Q: What does r2SCAN+rVV10 give for the potassium scandium arsenide K$_{3}$ScAs$_{2}$ (space group #72)?
A: The E$_{f}$ is -0.88 eV atom⁻¹.

Q: What does r2SCAN+rVV10 give for the thallium cadmium bromide TlCdBr$_{3}$ (space group #62)?
A: The E$_{f}$ is -1.03 eV atom⁻¹.

Q: What does r²SCAN give for intermetallic CaPd$_{6}$Sn (space group #123)?
A: The E$_{f}$ is -0.51 eV atom⁻¹.

Q: What does PBE give for LiSe (space group Fm-3m)?
A: The E$_{f}$ is -0.60 eV atom⁻¹.